Computed values

Task: estimate the r²SCAN+rVV10 result for the coincidence interface of NiAl(110) with O-terminated α-quartz SiO2(0001) (15:8 supercell match, relative rotation 30°, with the strain (2.9% and 0.8%) applied to SiO2) (remark: not checked against measurements; an idealized interface; a lower structure may exist; the partner has distorted; the bare oxygen-rich face may have a lower form; its electronic or magnetic state is unsure).
Answer: work of cleaving inside the NiAl, leaving its interfacial layer attached 3.80 J m-2

Task: estimate the GGA-PBEsol result for the coincidence interface of NiAl(110) with Ta-terminated WC-type TaN(0001) (matched at 13:20 surface cells, rotated by 16.1°, TaN strained by 1.5% and -0.6%) (remark: not checked against measurements; an idealized interface).
Answer: work of cleaving inside the NiAl, leaving its interfacial layer attached 3.20 J m-2